First-principles data

vdW-DF3-opt2 run on triclinic Pt4 S2 Se3 Te3 (space group P1) finished: average DOS within approximately ±0.4 eV of the Fermi level = 0.335 states/eV per atom
optB88-vdW run on tetragonal Al3 Mo1 Ru4 (space group P4/mmm) finished: average DOS within approximately ±0.4 eV of the Fermi level = 0.443 states/eV per atom
DFT-r2SCAN run on monoclinic Ge3 La1 Y1 (space group C2/c) finished: average DOS within approximately ±0.4 eV of the Fermi level = 0.491 states/eV per atom
DFT (LDA) run on monoclinic Hf2 Se8 Ta1 Ti1 (space group C2/m) finished: average DOS within approximately ±0.4 eV of the Fermi level = 0.381 states/eV per atom